Compound	System	Functional	Bader charge on the reacting Mg atom in the transition state [e]	Bader charge on the reacting O atom in the transition state [e]	Bader charge on the reacting W atom in the transition state [e]	Bader charge on the reacting F atom in the transition state [e]
unpassivated MgO(100) surface	reaction WF6 → WF5* + F* (dissociative adsorption), slab model with a 1.41 nm² lateral cell	r2SCAN+rVV10	1.76	-1.14	3.39	-0.79